Computed values

RPA@r2SCAN gives MnOs2V2 in I4mm an energy of mixing from V2Mn3 and V2Os3 in the I4/mmm structure of -70.06 meV/atom.